| formula | space group | system | method | remark | result |
|---|---|---|---|---|---|
| Ca4N2HBr | R-3m | - | TASK | - | electron effective mass m* 0.82 m0 |
| RaAl2H6 | R3m | - | N12 | doubtful: it includes the strain energy of another functional's geometry | formation enthalpy 0.1 eV per atom |
| Cu2ZnSnS4 | I-4 | +3% uniaxial strain along [001], other dimensions held | HSE12s | - | calculated direct band gap 1.702 eV; strain energy 5.280 meV atom⁻¹; applied uniaxial stress (σ > 0 for tension) 2.756 GPa |
| Ca4BiTeSBr | I-4m2 | - | DFT-PBEsol | doubtful | harmonic average of the effective mass of holes over crystal directions 0.404 m0 |